Computed values

rev-vdW-DF2//r2SCAN+rVV10 gives the etch step (*Si)3Si(CH3) + HF(g) → (*Si)2SiF(CH3) + *SiH (HF breaking the Si-Si back bond) on Si(111), with one CH3 on each top Si atom (1.15 nm² cell) (remark: not checked against measurements) an adsorption energy of the pre-reaction complex (negative if exothermic) of -0.13 eV and a ΔE_rxn from isolated reactants to product of 0.17 eV.

HSE06-D3(BJ)//r2SCAN+rVV10 with a CCSD(T) cluster correction gives the etch step (*N)2(*NH)Si(OH) + HCl(g) → (*N)2SiCl(OH)···*NH2 (HCl adding across the Si-N back bond (to *NH)) on β-Si3N4(0001) with a mixed termination of 6.0 NH2 nm⁻² and 6.0 NH nm⁻² (cell area 1.50 nm²) (remark: not checked against measurements) an adsorption energy of the pre-reaction complex (negative if exothermic) of -0.47 eV.

r2SCAN+rVV10 predicts that the etch step (*O)2SiF2 + Cl(g) → (*O)SiClF2 + *O• (Cl• breaking the Si-O back bond, from the Si side; once the site has reacted with 1 HF) on a-SiO2 with an areal fluorine density of 4.1×10¹⁴ cm⁻² (four-coordinate silicon site, initial bond distances 1.56 and 1.57 Å to fluorine, 1.60 and 1.60 Å to oxygen, 1.45 nm² cell) (remark: not checked against measurements; one patch of a glass that a learned potential made; one site of one small amorphous model; the surface is metastable, as it has a lower form; without the halogen atom's spin-orbit coupling) has an adsorption energy of the unreacted molecule (negative = exothermic) of -0.31 eV, a reaction energy referenced to the separated reactants of 0.88 eV and a lowest reaction energy found among the sites, separated reactants to product of 0.83 eV.

RPBE//r2SCAN+rVV10 gives the ligand transfer F* + SiCl4 → Cl* + SiFCl3, which hands Cl to a top Hf atom (originally bonded to 5 F and 3 O; already with 2 Cl in place of as many F; already 2.8 Å from its original site) on fluorinated m-HfO2(-111) with 18.3 F/nm² (1.31 nm² supercell) (remark: not checked against measurements; the starting surface has a lower form; the surface is metastable, as it has a lower form) an adsorption energy of the unreacted molecule (negative = exothermic) of 0.82 eV, a reaction energy before product desorption, relative to the separated reactants of 0.35 eV and an overall reaction energy for the lowest-energy surface structure found, separated reactants to separated products of -0.15 eV.

rev-vdW-DF2//r2SCAN+rVV10 gives the etch step (*Ge)(*GeH)(*Si)Si(OH) + HCl(g) → (*Ge)(*GeH)SiCl(OH) + *SiH (HCl breaking the Si-Si back bond) on Si0.5Ge0.5(100) surface with OH on the Si atom and H on the Ge atom of every dimer, on alternating sides of the dimer row (attack on the 2.36 Å bond of Si, initial distances to O, Si, Ge and Ge of 1.66, 2.36, 2.40 and 2.47 Å respectively, 1.22 nm² slab cell) (remark: not checked against measurements; one random arrangement of the alloy) an adsorption energy of the pre-reaction complex (negative if exothermic) of -0.48 eV and a ΔE_rxn from isolated reactants to product of -0.60 eV.

rev-vdW-DF2//r2SCAN+rVV10 predicts that the reaction SiH2Cl2(g) → SiHCl2* + H* (dissociative adsorption) at the two atoms of one dimer (bare Ge and bare Ge) on clean (001) surface of germanium with 2×1 periodicity (2.56 nm² supercell) (remark: not checked against measurements) has a precursor-state adsorption energy before reaction (negative = bound) of -0.40 eV and an energy of reaction, from isolated reactants to product of -1.32 eV.

rev-vdW-DF2//r2SCAN+rVV10 predicts that the reaction O-Zr(C5H5)(NMe2)2* + O3 → O-Zr(NMe2)2(C5H5O3)* (oxidant's insertion; following O-H* + ZrCp(NMe2)3 → O-Zr(C5H5)(NMe2)2* + HNMe2; the grafted Zr is bonded to two O of the surface) on hydroxylated monoclinic ZrO2(-111) with 4.5 bridging OH/nm² (1.33 nm² supercell) (remark: not checked against measurements; an electron probably moves on adsorption; the surface has already gained unpaired spins) has a precursor-state adsorption energy before reaction (negative = bound) of -1.12 eV.

RPBE//r2SCAN+rVV10 gives the reaction NH3(g) + H* → NH2* + H2(g) (exchange with a surface group; the molecule's H atom bonds to the surface group's H atom, and the rest of the molecule stays on the surface) at a surface Ga atom on otherwise uncovered (11-20) surface of GaN (1.14 nm² supercell) (remark: not checked against measurements) a precursor-state adsorption energy before reaction (negative = bound) of -1.22 eV, an E_rxn (separated products vs. separated reactants) of 0.10 eV, a reaction energy ΔE, separated reactants → adsorbed products (before desorption) of 0.30 eV and a desorption energy of the gaseous product of -0.19 eV.

rev-vdW-DF2//r2SCAN+rVV10 predicts that the reaction AsH3(g) → AsH2* + H* (dissociative adsorption; AsH2 goes to the Ga atom and H to the P atom) at the two atoms of one dimer (bare Ga and bare P) on clean mixed-dimer GaP(001)-(2×4) surface (2.36 nm² supercell) (remark: not checked against measurements) has a precursor-state adsorption energy before reaction (negative = bound) of -0.43 eV and an energy of reaction, from isolated reactants to product of -0.99 eV.

HSE06-D3(BJ)//r2SCAN+rVV10 predicts that the reaction SiH4(g) + H* → SiH3* + H2(g) (exchange with a surface group; the molecule's H atom bonds to the surface group's H atom, and the rest of the molecule stays on the surface) at a surface N adatom on AlN(0001)-(2×2):H with N adatoms (1.00 nm² supercell) (remark: not checked against measurements) has a precursor-state adsorption energy before reaction (negative = bound) of -0.35 eV.

rev-vdW-DF2//r2SCAN+rVV10 predicts that the ligand transfer O* + SO2Cl2 → O-SO2Cl* + Cl*, which hands Cl to a top Ti atom (originally bonded to 5 O) on (110) face of rutile TiO2 without adsorbates (1.15 nm² supercell) (remark: not checked against measurements; sensitive to the slab's thickness) has an adsorption energy of the unreacted molecule (negative = exothermic) of -0.78 eV and a reaction energy referenced to the separated reactants of -1.96 eV.

r2SCAN+rVV10 gives the reaction Si2H6 → SiH3* + SiH3* (dissociative adsorption) on bare Mo(110) (1.12 nm² cell) (remark: not checked against measurements) a precursor-state adsorption energy before reaction (negative = bound) of -4.83 eV and an energy of reaction, from isolated reactants to product of -5.11 eV.

ωB97M-V//r2SCAN+rVV10 gives the etch step *GaCl2 + *O + HCl(g) → *GaCl2-Cl + *O-H (HCl splitting its H-Cl bond; once the site has reacted with 2 HCl) on bare amorphous InGaZnO4 (1.16 nm² cell) (remark: not checked against measurements; one patch of a glass that a learned potential made) an adsorption energy of the unreacted molecule (negative = exothermic) of -0.72 eV.

RPBE//r2SCAN+rVV10 gives the reaction Ga(CH3)3(g) + H* → Ga(CH3)2* + CH4(g) (exchange with a surface group; the molecule's C atom bonds to the surface group's H atom, and the rest of the molecule stays on the surface) at a surface P atom on H-covered InP(001)-2×2 (one H on each dimer, 1.39 nm² cell) (remark: not checked against measurements) a precursor-state adsorption energy before reaction (negative = bound) of 0.01 eV, an E_rxn (separated products vs. separated reactants) of -0.61 eV, a reaction energy ΔE, separated reactants → adsorbed products (before desorption) of -0.50 eV and a desorption energy of the gaseous product of -0.10 eV.